Formula  Symmetry  System  Theory  Result
NbO(AsO4)  No. 85  -  r2SCAN0  calculated minimum direct band gap 6.48 eV; density 4.74 g/cm^3; formation energy ΔEcp relative to the most competing phases -56 meV atom⁻¹
LiMg2Hg2AlS6  P1  (010) surface  r2SCAN+rVV10  surface energy per unit area 0.54 J m-2